ZrPtS$_{2}$Se$_{2}$, 2D sheet, in-plane uniaxial ε = +3%, ⊥ shortest lattice translation, other dimensions kept constant by HSE06@PBE → calculated band gap 1.23 eV
GeCr2SiTe6 (R3), +2.25% shear strain between [1-100] and [11-20] by PBEsol0 → calculated band gap 1.47 eV